[MEAM (force field)] CrNi5 (P-62m): arithmetic mean of the Voigt and Reuss shear moduli = 80.39 GPa, E_Hill = 210.8 GPa, elastic stiffness c11 = 311.9 GPa, elastic stiffness c12 = 149.2 GPa, elastic stiffness c13 = 99.66 GPa, elastic stiffness c33 = 350.3 GPa
[SevenNet-l3i5 (machine-learned potential)] iron cobalt germanide FeCo4Ge (No. 12): arithmetic mean of the Voigt and Reuss shear moduli = 57.99 GPa, E_Hill = 158.2 GPa, VRH Poisson's ratio = 0.364, longitudinal sound velocity v_l (polycrystalline) = 5.535 km/s, transverse wave speed c_T in a polycrystalline solid = 2.558 km/s, elastic-constant Debye temperature T_D = 381.5 K
[MACE-MPA-0 (machine-learned potential)] Co5Pt6Ni (Immm): arithmetic mean of the Voigt and Reuss shear moduli = 105.5 GPa, E_Hill = 275.2 GPa, VRH Poisson's ratio = 0.303, longitudinal sound velocity v_l (polycrystalline) = 4.899 km/s, transverse wave speed c_T in a polycrystalline solid = 2.602 km/s, elastic-constant Debye temperature T_D = 363.3 K
[SevenNet-l3i5 (machine-learned potential)] Hf-Mn-Ga compound Hf2Mn3Ga (No. 194): arithmetic mean of the Voigt and Reuss shear moduli = 30.24 GPa, E_Hill = 85.28 GPa, elastic stiffness c11 = 214.6 GPa, elastic stiffness c12 = 112.8 GPa, elastic stiffness c13 = 138.8 GPa, elastic stiffness c33 = 215.4 GPa
[PET-MAD-S 1.6 (machine-learned potential)] Sr2PAt (No. 166): arithmetic mean of the Voigt and Reuss shear moduli = 15.53 GPa, E_Hill = 38.82 GPa, VRH Poisson's ratio = 0.250, longitudinal sound velocity v_l (polycrystalline) = 3.148 km/s, transverse wave speed c_T in a polycrystalline solid = 1.818 km/s, elastic-constant Debye temperature T_D = 180.7 K
[MACE-MPA-0 (machine-learned potential)] V-Pd-Ag compound V2PdAg (No. 12): arithmetic mean of the Voigt and Reuss shear moduli = 54.48 GPa, E_Hill = 145.6 GPa, elastic stiffness c11 = 173.6 GPa, elastic stiffness c12 = 148.4 GPa, elastic stiffness c13 = 110.2 GPa, elastic stiffness c33 = 254.4 GPa
[SevenNet-0 (machine-learned potential)] Mg-Sc-Rh compound Mg4ScRh5 (No. 123): arithmetic mean of the Voigt and Reuss shear moduli = 47.13 GPa, E_Hill = 125.3 GPa, elastic stiffness c11 = 165.2 GPa, elastic stiffness c12 = 102.0 GPa, elastic stiffness c13 = 100.7 GPa, elastic stiffness c33 = 163.2 GPa
[GFN1-xTB (tight binding)] TiSi6C7 (No. 44): arithmetic mean of the Voigt and Reuss shear moduli = 106.0 GPa, E_Hill = 268.4 GPa, VRH Poisson's ratio = 0.266
[MACE-MPA-0 (machine-learned potential)] Pb3Zr2SnO9 (Cm): arithmetic mean of the Voigt and Reuss shear moduli = 48.46 GPa, E_Hill = 127.3 GPa, maximum zone-centre vibrational frequency of the computational cell = 722.8 1/cm, VRH Poisson's ratio = 0.314, longitudinal sound velocity v_l (polycrystalline) = 4.763 km/s, transverse wave speed c_T in a polycrystalline solid = 2.481 km/s
[PBEsol] potassium platinum antimonide K2PtSb2 (No. 63): arithmetic mean of the Voigt and Reuss shear moduli = 9.26 GPa, E_Hill = 23.95 GPa, VRH Poisson's ratio = 0.294, longitudinal sound velocity v_l (polycrystalline) = 2.425 km/s, transverse wave speed c_T in a polycrystalline solid = 1.311 km/s, elastic-constant Debye temperature T_D = 137.4 K
[PET-OMat-S (machine-learned potential)] La-Ni-Ga compound LaNiGa (No. 194) (remark: doubtful: it relaxed to a cell whose proportions differ from the given one's by over 8%): arithmetic mean of the Voigt and Reuss shear moduli = 14.56 GPa, E_Hill = 40.89 GPa, elastic stiffness c11 = 105.4 GPa, elastic stiffness c12 = 80.65 GPa, elastic stiffness c13 = 62.44 GPa, elastic stiffness c33 = 65.91 GPa
[PET-OMAD-S+D3(BJ) (machine-learned potential)] calcium manganese rhenium oxide Ca2MnRe3O16 (No. 8): arithmetic mean of the Voigt and Reuss shear moduli = 14.71 GPa, E_Hill = 36.43 GPa, maximum zone-centre vibrational frequency of the computational cell = 1020 1/cm, E_mix (ref. CaMn2O8 and CaRe2O8, both P-3m1) = 1.524 meV atom⁻¹, VRH Poisson's ratio = 0.238, longitudinal sound velocity v_l (polycrystalline) = 2.990 km/s
[MACE-MPA-0+D3(BJ) (machine-learned potential)] ordered Hf0.25Zr1.75N2O (No. 44): arithmetic mean of the Voigt and Reuss shear moduli = 19.49 GPa, E_Hill = 55.83 GPa, maximum zone-centre vibrational frequency of the computational cell = 794.6 1/cm, E_mix (ref. Hf2N2O and Zr2N2O, both I4/mmm) = -2.956 meV atom⁻¹, VRH Poisson's ratio = 0.432, longitudinal sound velocity v_l (polycrystalline) = 5.959 km/s
[PET-OMat-S (machine-learned potential)] La8AsP2NS3 (C2/m): arithmetic mean of the Voigt and Reuss shear moduli = 42.09 GPa, E_Hill = 104.7 GPa, maximum zone-centre vibrational frequency of the computational cell = 282.4 1/cm, E_mix (ref. La8P3NS3 and La8As3NS3, both R-3m) = 1.645 meV atom⁻¹, VRH Poisson's ratio = 0.243, longitudinal sound velocity v_l (polycrystalline) = 4.771 km/s
[SevenNet-l3i5 (machine-learned potential)] ordered Sn0.2Ge0.8 (No. 88): arithmetic mean of the Voigt and Reuss shear moduli = 20.17 GPa, E_Hill = 53.93 GPa, elastic stiffness c11 = 81.06 GPa, elastic stiffness c12 = 41.02 GPa, elastic stiffness c13 = 42.80 GPa, elastic stiffness c33 = 80.15 GPa
[r2SCAN] SrIn2Ge2O8 (P-3): arithmetic mean of the Voigt and Reuss shear moduli = 20.84 GPa, E_Hill = 57.55 GPa, elastic stiffness c11 = 119.3 GPa, elastic stiffness c12 = 69.36 GPa, elastic stiffness c13 = 61.40 GPa, elastic stiffness c33 = 103.0 GPa
[MEAM (force field)] Mn-Fe-Co compound Mn2Fe2Co (No. 69): arithmetic mean of the Voigt and Reuss shear moduli = 54.44 GPa, E_Hill = 147.3 GPa, VRH Poisson's ratio = 0.352, longitudinal sound velocity v_l (polycrystalline) = 5.483 km/s, transverse wave speed c_T in a polycrystalline solid = 2.617 km/s, elastic-constant Debye temperature T_D = 385.8 K
[PET-MAD-S 1.6 (machine-learned potential)] magnesium bismuth nitride Mg2BiN (No. 166): arithmetic mean of the Voigt and Reuss shear moduli = 20.84 GPa, E_Hill = 56.62 GPa, elastic stiffness c11 = 182.7 GPa, elastic stiffness c12 = 63.14 GPa, elastic stiffness c13 = 10.63 GPa, elastic stiffness c33 = 106.5 GPa
[EAM (force field)] TaPt2 (Pnma) (remark: doubtful: it relaxed to a cell whose proportions differ from the given one's by over 8%): arithmetic mean of the Voigt and Reuss shear moduli = 34.27 GPa, E_Hill = 96.42 GPa, VRH Poisson's ratio = 0.407, longitudinal sound velocity v_l (polycrystalline) = 3.372 km/s, transverse wave speed c_T in a polycrystalline solid = 1.336 km/s, elastic-constant Debye temperature T_D = 177.1 K
[MACE-MPA-0 (machine-learned potential)] strontium zinc oxide Sr2ZnO3 (No. 15): arithmetic mean of the Voigt and Reuss shear moduli = 38.62 GPa, E_Hill = 98.44 GPa, VRH Poisson's ratio = 0.274
[EAM (force field)] W-Pt compound WPt4 (No. 87): arithmetic mean of the Voigt and Reuss shear moduli = 37.46 GPa, E_Hill = 106.4 GPa, elastic stiffness c11 = 265.3 GPa, elastic stiffness c12 = 198.9 GPa, elastic stiffness c13 = 206.8 GPa, elastic stiffness c33 = 245.6 GPa
[PET-OMat-S (machine-learned potential)] ordered Pt3Ge1.5Si0.5 (No. 38): arithmetic mean of the Voigt and Reuss shear moduli = 51.29 GPa, E_Hill = 139.7 GPa, VRH Poisson's ratio = 0.361, longitudinal sound velocity v_l (polycrystalline) = 4.039 km/s, transverse wave speed c_T in a polycrystalline solid = 1.882 km/s, elastic-constant Debye temperature T_D = 249.1 K
[PET-MAD-S 1.6 (machine-learned potential)] PbN3Br (No. 62): arithmetic mean of the Voigt and Reuss shear moduli = 15.57 GPa, E_Hill = 39.86 GPa, VRH Poisson's ratio = 0.280, longitudinal sound velocity v_l (polycrystalline) = 2.980 km/s, transverse wave speed c_T in a polycrystalline solid = 1.648 km/s, elastic-constant Debye temperature T_D = 204.7 K
[PET-MAD-S 1.6 (machine-learned potential)] Ta-W compound TaW5 (No. 12): arithmetic mean of the Voigt and Reuss shear moduli = 115.1 GPa, E_Hill = 293.6 GPa, VRH Poisson's ratio = 0.275, longitudinal sound velocity v_l (polycrystalline) = 4.449 km/s, transverse wave speed c_T in a polycrystalline solid = 2.478 km/s, elastic-constant Debye temperature T_D = 324.4 K
[PET-OMat-S+D3(BJ) (machine-learned potential)] AlB2PAs2 (No. 44): arithmetic mean of the Voigt and Reuss shear moduli = 82.11 GPa, E_Hill = 198.7 GPa, VRH Poisson's ratio = 0.210, empirical-model Hv = 12.40 GPa, longitudinal sound velocity v_l (polycrystalline) = 7.408 km/s, transverse wave speed c_T in a polycrystalline solid = 4.490 km/s
[MACE-MPA-0 (machine-learned potential)] platinum palladium silicide Pt2PdSi4 (No. 166): arithmetic mean of the Voigt and Reuss shear moduli = 37.14 GPa, E_Hill = 103.0 GPa, elastic stiffness c11 = 171.2 GPa, elastic stiffness c12 = 136.7 GPa, elastic stiffness c13 = 111.3 GPa, elastic stiffness c33 = 345.5 GPa
[PBEsol] RbSrCl3 (P4/mbm): arithmetic mean of the Voigt and Reuss shear moduli = 9.50 GPa, E_Hill = 25.10 GPa, elastic stiffness c11 = 29.29 GPa, elastic stiffness c12 = 21.69 GPa, elastic stiffness c13 = 11.90 GPa, elastic stiffness c33 = 64.90 GPa
[MACE-MPA-0 (machine-learned potential)] AgInSe2O8 (No. 12): arithmetic mean of the Voigt and Reuss shear moduli = 15.60 GPa, E_Hill = 40.84 GPa, VRH Poisson's ratio = 0.309, longitudinal sound velocity v_l (polycrystalline) = 3.605 km/s, transverse wave speed c_T in a polycrystalline solid = 1.896 km/s, elastic-constant Debye temperature T_D = 249.4 K
[PET-OMat-S (machine-learned potential)] Ni7As2Te (No. 139): arithmetic mean of the Voigt and Reuss shear moduli = 31.24 GPa, E_Hill = 87.57 GPa, elastic stiffness c11 = 214.4 GPa, elastic stiffness c12 = 97.96 GPa, elastic stiffness c13 = 132.9 GPa, elastic stiffness c33 = 175.5 GPa
[PET-OMAD-S (machine-learned potential)] Ti-Pt-Al compound Ti2PtAl3 (No. 65): arithmetic mean of the Voigt and Reuss shear moduli = 76.06 GPa, E_Hill = 192.0 GPa, VRH Poisson's ratio = 0.262, longitudinal sound velocity v_l (polycrystalline) = 5.886 km/s, transverse wave speed c_T in a polycrystalline solid = 3.343 km/s, elastic-constant Debye temperature T_D = 447.5 K
[PET-MAD-S 1.6 (machine-learned potential)] CuAl2-type CuIn2 (No. 140): arithmetic mean of the Voigt and Reuss shear moduli = 18.17 GPa, E_Hill = 50.03 GPa, elastic stiffness c11 = 101.6 GPa, elastic stiffness c12 = 46.01 GPa, elastic stiffness c13 = 54.70 GPa, elastic stiffness c33 = 94.20 GPa
[MACE-MPA-0 (machine-learned potential)] strontium lanthanum oxide Sr2La2O5 (No. 64): arithmetic mean of the Voigt and Reuss shear moduli = 45.24 GPa, E_Hill = 117.9 GPa, VRH Poisson's ratio = 0.303, longitudinal sound velocity v_l (polycrystalline) = 5.132 km/s, transverse wave speed c_T in a polycrystalline solid = 2.728 km/s, elastic-constant Debye temperature T_D = 358.8 K